Calculated properties

Q: What does DD-PBE0 on HSE06 geometries give for a boron–indium defect pair (B_Ga–In_Ga) in GaN (charge +1, spin 1/2, about C1 symmetry, nucleus: N with 3 Ga at 1.93 Å, with the most spin)?
A: The isotropic ¹⁴N hyperfine coupling a is 28.6 MHz, the axial ¹⁴N hyperfine coupling b (A∥ = a + 2b) is 36.6 MHz, the quadrupole coupling eQVzz/h of ¹⁴N is 4.36 MHz and the net spin on the atom (in its Voronoi cell) is 0.792 electrons.

Q: What does CCSD(T)//ωB97X-D3(BJ) give for the gas-phase protolysis RuClF4 + HCl → RuCl2F3 + HF (remark: the same calculation in ωB97M-V missed its lab check on activation energies; its basis overbinds saddles with such heavy atoms, so the barrier is probably too low)?
A: The activation enthalpy at 298 K (from separated reactants, quartet path) is -31.4 kJ/mol.

Q: What does r2SCAN molecular dynamics give for the In PKA in InP (F-43m) (PKA bonded to 4 P, 144-atom supercell, 0 K, recoil along [0.27 -0.77 1], 48° from the direction to a bonded neighbor, impact parameter 1.0 Å relative to the In atom 4.0 Å ahead)?
A: The farthest excursion of the struck atom (after a recoil of 17.2 eV) is 5.29 Å.

Task: estimate the r2SCAN+rVV10 on r2SCAN geometries result for the recoil ejection of Mo from the surface of initially bare Mo(110), then modified (added F: 4.8 per nm²) (kick along the outward normal to the Mo atom, which has 10 Mo-Mo and 2 Mo-F bonds to the surface and lies 1.37 Å below the highest atom, 0.84 nm² cell at 0 K) (remark: the same calculation in r2SCAN missed its lab check on differences between elements' cohesive energies).
Answer: frozen-atom removal energy (to take neutral Mo far away with every atom frozen) 7.47 eV

Q: What does optB88-vdW on rev-vdW-DF2 geometries give for an ordered monolayer of the sulfonic acid C4H10O3S (R-SO3H → RSO3* + ½ H2, R = butyl) on bare RuAl(110) (3.19 molecules per nm², 2 per cell) (remark: not checked against measurements; r2SCAN+rVV10's magnetism here may be an artefact; noisy by about 0.05 eV)?
A: The work function of the uncoated surface is 4.92 eV.

Task: estimate the optB88-vdW//rev-vdW-DF2 result for the surface reaction CH3CH(CH3)OH* → CH3CH(CH2)OH* + H* over Rh(111) in the presence of 1.9 adsorbed acac groups per nm² (1.57 nm² cell, acac: acetylacetonate) (remark: the same calculation in rev-vdW-DF2 missed its lab check on clean surfaces' barriers).
Answer: activation barrier from the adsorbed reactant 0.90 eV

Task: estimate the DFT-HSE06 result for a single Ni atom adsorbed on a free-standing β-arsenene monolayer (remark: such sites, shapes and spins missed their lab check).
Answer: Bader charge of the Ni atom (charge 0) -0.03 e, net spin moment (charge -1) 1 μB, distance from the Ni atom to its nearest neighbour, As (charge -1) 2.29 Å, height of the Ni atom above the sheet's outer atomic plane (charge -1) 0.25 Å and Bader charge of the Ni atom (charge -1) 0.15 e

Task: estimate the DFT-HSE06 result for a Si vacancy near the interface of SiO2 on relaxed Si0.75Ge0.25(001) (1.2 Å into the Si0.75Ge0.25 from interface 1, at a site bonded to 1 Ge + 1 O + 2 Si) (remark: one site in one model; includes a wider rearrangement of the stack; its rebonding leaves an atom further out short of a bond; not converged with the cell's size; this method missed its lab check; includes rebonding).
Answer: mass-weighted displacement ΔQ between the charge states (0/-1) 8.8 amu^½ Å

Task: estimate the r2SCAN-D4//rev-vdW-DF2 result for solid Au(PCl3)Cl (molecular crystal, space group P21/c, 4 formula units per primitive cell) (remark: the same calculation in rev-vdW-DF2 missed its lab check on differences between like compounds; melting and decomposition are ignored).
Answer: log10 of the vapor pressure in Pa (25 °C) -1.6, log10 of the vapor pressure in Pa (75 °C) 0.7, log10 of the vapor pressure in Pa (125 °C) 2.4, log10 of the vapor pressure in Pa (175 °C) 3.8 and sublimation temperature at a vapor pressure of 1 Torr 388 K

Task: estimate the LAK with a full core hole on r2SCAN geometries result for an O atom (neighbours Ga at 1.87 Å (which has 4 O), Ga at 1.87 Å (4 O), Zn at 1.92 Å (4 O); 3.9 Å from the defect) at an O vacancy (charge 0; the missing O was bonded to 3 Ga; nearest metals Ga at 1.4 Å, Ga at 2.2 Å, Ga at 2.8 Å, Zn at 3.3 Å and Ga at 3.3 Å) in amorphous Ga-Zn oxide (Ga:Zn = 2:1) (1 eV broadening, energy scale calibrated to ZnO's measured peak) (remark: not checked against measurements; a learned potential made the glass).
Answer: peak cross-section of the O K-edge absorption (1st of 4 peaks) 1.18 Mb, peak cross-section of the O K-edge absorption (2nd of 4 peaks) 0.96 Mb, peak cross-section of the O K-edge absorption (3rd of 4 peaks) 0.75 Mb and peak cross-section of the O K-edge absorption (4th of 4 peaks) 0.64 Mb

Task: estimate the r2SCAN with semicore states result for an O atom (bonded to 1 In and 2 Ga at 1.78 to 2.25 Å) in amorphous indium gallium oxide with an atomic In:Ga ratio of 1:2 (quenched structure 4, no defects) (remark: such values missed their lab check; a learned potential made the glass).
Answer: quadrupole coupling C_Q of ¹⁷O 4.73 MHz

Task: estimate the RPBE on r2SCAN geometries result for vacancy-mediated zinc diffusion in NbC (Fm-3m) (occupying the C lattice site, associated with a missing C atom) (remark: not checked against measurements; the ideal crystal is unstable in this method).
Answer: solute-vacancy binding energy (positive if they attract) -0.06 eV

Task: estimate the DFT-PBEsol result for a 4-atom magnesium cluster supported on hydroxylated α-Al2O3(0001) bearing 15.3 bridging OH per square nanometre (lowest total energy among the structures sampled, no cluster-surface reaction) (remark: the same calculation in r2SCAN+rVV10 missed its lab check; may include a change of the surface itself).
Answer: binding energy per atom against isolated adatoms (positive if bound) 0.42 eV, energy to detach one atom as an isolated adatom 0.76 eV, energy per atom relative to the bulk metal 0.88 eV, binding energy per atom against free atoms (positive if bound) 0.84 eV and energy to split into adsorbed clusters of 2 and 2 atoms 1.56 eV

Task: estimate the r2SCAN+rVV10//rev-vdW-DF2 result for CN on CHC-precovered Ir(211) (3.7 CHC/nm²) (1.09 nm² surface supercell) (remark: the same calculation in rev-vdW-DF2 missed its lab check on clean surfaces; the search may have missed a lower arrangement of the layer).
Answer: formation energy (against CH4(g), NH3(g) and H2(g)) 2.22 eV and change in adsorption energy from the clean surface (positive if weaker) 0.52 eV

Task: estimate the DFT-r2SCAN result for CoAl (Pm-3m) (sheared along [001] on the (110) plane with hydrostatic pressure held at 4 GPa, remaining stresses relaxed, stress and strain referenced to the hydrostatically compressed crystal) (remark: run without spin, though a magnetic state lies lower at the highest stress).
Answer: true shear stress (at 1.4% shear strain) 2.44 GPa, true shear stress (at 3.5% shear strain) 6.05 GPa, true shear stress (at 7% shear strain) 11.8 GPa, true shear stress (at 10.5% shear strain) 16.7 GPa, true shear stress (at 14% shear strain) 20.9 GPa and true shear stress (at 17.5% shear strain) 24.0 GPa

Q: What does RPBE//rev-vdW-DF2 give for the reaction Ru(cymene)(tmm)* → Ru(cyclo[C(C(CH3)2)CHCHC(CH3)CHCH])(tmm)* + H* on Ru(0001) precovered with 3.8 NH per nm² (1.59 nm² cell, cymene: p-cymene, tmm: trimethylenemethane) (remark: any barrier to entering the layer is left out)?
A: The energy of the transition state relative to the gas-phase reactant is 2.50 eV.

Task: estimate the transition-state theory on r2SCAN+rVV10 result for the reaction Si-H* + InCl3 → Si-InCl2* + HCl (ligand exchange on a hydrogen-ended surface) on H:Si(100)-2×1 with both atoms of every dimer singly terminated (1.18 nm² surface cell) (remark: not checked against measurements; a higher saddle may lie on the way; other bonds change too).
Answer: log10 of the rate of crossing the barrier in s⁻¹ (from the gas at 1 Torr, per free site, 100 °C) -2.6, log10 of the rate of crossing the barrier in s⁻¹ (from the gas at 1 Torr, per free site, 200 °C) -1.7, log10 of the rate of crossing the barrier in s⁻¹ (from the gas at 1 Torr, per free site, 300 °C) -1.1, log10 of the rate of crossing the barrier in s⁻¹ (from the gas at 1 Torr, per free site, 400 °C) -0.6, log10 of the rate constant of crossing the barrier in s⁻¹ (from the adsorbed state, 100 °C) -0.4 and log10 of the rate constant of crossing the barrier in s⁻¹ (from the adsorbed state, 200 °C) 2.4

Q: What does DFT-r2SCAN give for an O atom (bonded to 3 In; 3.23 Å from the defect) at an O vacancy (charge 0; the missing O was bonded to 4 In; nearest metals In at 1.6 Å, In at 1.9 Å, In at 2.0 Å, In at 2.7 Å and In at 3.6 Å) in amorphous In-Ga-Zn oxide (In:Ga:Zn = 4:1:1) (remark: not checked against measurements; a learned potential made the glass; with the core hole its sign may differ)?
A: The initial-state O 1s binding-energy shift (relative to its element's mean in the defect-free film) is 0.23 eV and the initial-state O 1s binding-energy shift (relative to the same atom without the defect) is 0.11 eV.

Task: estimate the DFT-HSE06 result for C on B's site next to interstitial H in h-BN (P63/mmc) (at the measured lattice, charge +1, spin 1/2, about C3v symmetry, nucleus: N with 1 C at 1.43 Å and 2 B at 1.47 Å, 2.03 Å from the atom with the most spin, mean of 3 alike) (remark: this charge is never the stable one).
Answer: isotropic ¹⁴N hyperfine coupling a 10.8 MHz, axial ¹⁴N hyperfine coupling b (A∥ = a + 2b) 8.82 MHz, quadrupole coupling eQVzz/h of ¹⁴N 2.65 MHz, field-gradient asymmetry η 0.18, net spin on the atom (in its Voronoi cell) 0.157 electrons and net s spin on the atom (in its PAW sphere) 0.006 electrons

Q: What does DFT-r2SCAN give for an O atom (bonded to 2 In, 1 Ga and 1 Zn; 3.36 Å from the defect) at an O vacancy (charge 0; the missing O was bonded to 2 In and 1 Zn; nearest metals In at 2.0 Å, Zn at 2.3 Å, In at 2.6 Å, Zn at 2.6 Å and In at 3.0 Å) in amorphous InGaZnO_x (In/Ga/Zn molar ratio 2/1/3) (remark: not checked against measurements; a learned potential made the glass; it may ionize in a larger cell; with the core hole its sign may differ)?
A: The initial-state O 1s binding-energy shift (relative to its element's mean in the defect-free film) is 0.22 eV and the initial-state O 1s binding-energy shift (relative to the same atom without the defect) is 0.21 eV.

Q: What does TASK give for an O vacancy near the interface of orthorhombic HfO2(100) on amorphous SiO2 (2.1 Å into the amorphous SiO2 from interface 2, at a site bonded to 2 Si) (remark: one site in one model; one charge is only metastable; the same calculation in HSE06 missed its lab check)?
A: The transition level above valence band of orthorhombic HfO2 (+1/0) is -0.01 eV.

Task: estimate the r2SCAN with half a core hole result for a hydroxyl's O at interstitial H (charge +1) in amorphous gallium zinc oxide with an atomic Ga:Zn ratio of 1:1 (remark: such values missed their lab check; a learned potential made the glass; some sites include a lasting rearrangement of the glass).
Answer: shift of the centroid of the O K-edge absorption (relative to the same atom without the defect, mean over the 9 sites where it's bonded to 1 Ga and 2 Zn) 1.24 eV and shift of the centroid of the O K-edge absorption (relative to the same atom without the defect, mean over the 5 sites where it's bonded to 3 Zn) 1.36 eV

Task: estimate the transition-state theory with Eckart tunneling on ωB97M-V//ωB97X-D3(BJ) result for the vapor-phase ligand metathesis of ReF6 with Al(CH3)2Cl giving ReClF5 and Al(CH3)2F (remark: not checked against measurements; overstated, as the saddle lies below the reactants; strong spin-orbit coupling is left out).
Answer: log10 of the reaction probability per collision (100 °C, high-pressure limit) -6.4, log10 of the reaction probability per collision (200 °C, high-pressure limit) -6.4, log10 of the reaction probability per collision (300 °C, high-pressure limit) -6.3 and log10 of the reaction probability per collision (400 °C, high-pressure limit) -6.2

Task: estimate the PBEsol on rescaled r2SCAN geometries result for a freestanding [110]-oriented nanowire, 1.21 nm in diameter, of OsAl (Pm-3m) (36 atoms per unit cell, composition Al18Os18) (remark: this method missed its lab check on elements' work functions).
Answer: work function 4.58 eV

Q: What does LAK on r2SCAN geometries give for an O atom (neighbours Ga at 1.86 Å (which has 4 O), Ga at 1.87 Å (3 O), Ga at 2.04 Å (4 O); 2.04 Å from the defect) at an O vacancy holding one H (charge 0; as H on metal; the missing O was bonded to 2 Ga and 1 Zn; nearest metals Ga at 1.7 Å, Zn at 2.0 Å, Ga at 2.3 Å, Zn at 3.0 Å and Zn at 3.4 Å) in low-density amorphous structure of InGaZnO4 at 5.24 grams per cubic centimetre (remark: not checked against measurements; a learned potential made the glass; it may ionize in a larger cell; this form is never the stable one in HSE06)?
A: The isotropic ¹⁷O hyperfine coupling is -54.4 MHz, the principal ¹⁷O hyperfine value (smallest in size) is -41.5 MHz, the principal ¹⁷O hyperfine value (middle in size) is -41.7 MHz and the principal ¹⁷O hyperfine value (largest in size) is -79.8 MHz.

Q: What does rev-vdW-DF2 give for Al(acac)I2 adsorbed on NiAl(100) with Al termination (acac: acetylacetonate)?
A: The longest C-O bond length within the adsorbate is 1.51 Å and the longest Al-I bond length within the adsorbate is 2.94 Å.

Task: estimate the DFT-r2SCAN result for the Ti_Cu–F_Cu defect pair in Cu (Fm-3m) (108-site supercell, r = 4.17 Å, lattice-site spacing 3.57 Å, no neighbours of the host in common) (remark: this method missed its lab check on indium's pairs in Cu and Ag).
Answer: binding energy (positive if they attract) -0.062 eV

Q: What does DFT-r2SCAN give for O on As's site next to Si on Ga's site in zinc-blende GaAs (F-43m) (charge 0, Cs symmetry, atom: the defect's O, with 1 Si and 1 Ga as neighbours)?
A: The bond angle Si-O-Ga is 146 degrees.

Task: estimate the ωB97M-V//ωB97X-D3(BJ) result for the protonolysis reaction Ta(CH3)3Cl2 + CH3C(O)OH → Ta(CH3C(O)O)(CH3)2Cl2 + CH4 in the gas phase.
Answer: Eckart tunneling factor at the highest transition state (100 °C) 0.86, Eckart tunneling factor at the highest transition state (200 °C) 0.86, Eckart tunneling factor at the highest transition state (300 °C) 0.87 and Eckart tunneling factor at the highest transition state (400 °C) 0.88

Q: What does ωB97M-V/SMD//B3LYP-D4 give for NH2O⁻-induced Ge–Ge cleavage of GeH2(OH)-GeH3 in water (cluster model for Ge) (3 added explicit waters, c(etchant) = 1 mol/L, along the associative path) (remark: this method missed its lab check; ωB97M-V's barriers for Ge and SiGe are far above those from measured etch rates)?
A: The gas-phase electronic part of the Gibbs energy barrier at 25 °C is -36.8 kJ/mol, the continuum solvation part of the Gibbs energy barrier at 25 °C is 68.1 kJ/mol, the zero-point part of the Gibbs energy barrier at 25 °C is -5.1 kJ/mol, the thermal enthalpy part of the Gibbs energy barrier at 25 °C is 1.1 kJ/mol and the entropic (-TΔS) part of the Gibbs energy barrier at 25 °C is 48.5 kJ/mol.

Task: estimate the HSE06 on r2SCAN geometries result for a Zn atom (neighbours O at 1.93, 1.96, 2.02 and 2.07 Å; nearest metal In at 2.86 Å; 4.72 Å from the defect) at an O vacancy with one H 2.4 Å away (charge 0; as H on metal; the missing O was bonded to 2 In and 2 Zn; the metals nearest to the vacant site are In at 1.8 Å, In at 2.0 Å, In at 2.5 Å, Zn at 2.5 Å and Zn at 2.8 Å) in amorphous InGaZnO_x (In/Ga/Zn molar ratio 5/1/6) (remark: not checked against measurements; a learned potential made the glass; it may ionize in a larger cell; the isotropic part lacks core polarization; this form is never the stable one in HSE06).
Answer: isotropic ⁶⁷Zn hyperfine coupling 13.7 MHz, principal ⁶⁷Zn hyperfine value (smallest in size) 13.0 MHz, principal ⁶⁷Zn hyperfine value (middle in size) 13.2 MHz and principal ⁶⁷Zn hyperfine value (largest in size) 14.9 MHz

Q: What does DFT (LDA) give for Hf0.5Zr0.5O2, tetragonal, S.G. P42/nmc, cation sites 3.12% Si and 3.12% Ce (stress-free, Hf15Zr15SiCeO64 SQS supercell, one configuration) (remark: the same calculation in r2SCAN+rVV10 missed its lab check; the tetragonal cell is distorted, and is tetragonal only on average)?
A: The mean static permittivity (at fixed strain) is 41.7, the lowest principal static permittivity (at fixed strain) is 21.5, the middle principal static permittivity (at fixed strain) is 45.4 and the highest principal static permittivity (at fixed strain) is 58.3.